Formula; Space group; Case; Functional; Remark; Result
orthorhombic W-Mo compound WMo; Amm2, #38; +1.5% axial strain in the [010] direction; optB86b-vdW; -; mean density of states in a window of roughly ±0.2 eV centred on E_F 0.538 states/eV per atom
tetragonal hafnium zirconium oxide HfZr3O8; I-42m, #121; -; PBE; doubtful: it includes the strain energy of another functional's geometry; energy relative to the ordered P-4m2 structure 0.535 meV/atom